With PBE, we obtain for Mo (Im-3m) a density of states within about 0.2 eV of the Fermi energy of 0.628 states/eV per atom, a mean Fermi speed of 7.721 10⁵ m/s, a G$_H$ of 116.6 GPa, a Young's modulus (Voigt–Reuss–Hill average) of 304.1 GPa, a C$_{11}$ of 457.9 GPa and a C$_{12}$ of 159.3 GPa. Measurements on it find a shear modulus of 120 GPa (polycrystal, arc-cast), a Young's modulus of 320 GPa (bcc, 293 K), a C11 of 460 GPa (single crystal, 293 K, ultrasonic) and a C12 of 176 GPa (bcc).